Simulation summary

formula; space group; system; functional; volume [Å³/atom]
LuLa₃S₄TeSe; P1, no. 1; -; r²SCAN+D4+SOC; 32.4
CdSr₂O₃; I4/mmm, no. 139; -; SevenNet-l3i5+D3(BJ) (machine-learned potential); 15.9
Cu₃AsTe₄; I4̄2m, no. 121; +2% axial strain in the [100] direction; PBEsol; 26.0
AlAgRu₄Mo₂; R3̄m, no. 166; -3.6% axial strain in the [0001] direction; PET-OMat-S (machine-learned potential); 14.5
MgSc2Hf; Cmmm; -; HISS+SOC; 23.7
NiCo₂Si₆; P3̄m1, no. 164; -; SevenNet-l3i5 (machine-learned potential); 12.9
WZr₄HfN₆; P3m1, no. 156; -; r²SCAN-L; 11.7
Ba2MgInAu4Zn4; C2/m; -; r²SCAN+rVV10; 22.4